DFT results

In2Ga3Sb5 (F222, no. 22) by PBEsol => density of states within about 0.4 eV of the Fermi level 0.408 states/eV per atom
YMn8Fe4 (I4/mmm, no. 139) by HSE06 => density of states within about 0.4 eV of the Fermi level 0.467 states/eV per atom, spin polarisation near the Fermi level -43.81 %, largest spin moment on one atom 4.056 μB
Ru3Al2B2 (Cmmm, no. 65), Si-for-Al substitution, on 1 of 10 sublattice sites by MS-B86bl => density of states within about 0.4 eV of the Fermi level 0.389 states/eV per atom
Y5Si3 (P63/mcm), Hf substituting for Y (8-fold site), 1 in 20 by HSE06 => density of states within about 0.4 eV of the Fermi level 0.462 states/eV per atom
CV2 (P-3m1, no. 164) by HSE06 (remark: doubtful: the average over energy may be far from the value at the Fermi level itself, and can even change the other way) => density of states within about 0.4 eV of the Fermi level 0.347 states/eV per atom
Re3P4 (P-1), Fe substituting for Re (11-fold site), 1 in 15 by AM05 => density of states within about 0.4 eV of the Fermi level 0.426 states/eV per atom
IrGaO4 (I41md, no. 109) by OFR2 => density of states within about 0.4 eV of the Fermi level 0.400 states/eV per atom
BaSrPd2Pb6 (Amm2) by r2SCAN => density of states within about 0.4 eV of the Fermi level 0.373 states/eV per atom, energy of mixing from SrPdPb3 and BaPdPb3 in the I4mm structure 0.400 meV/atom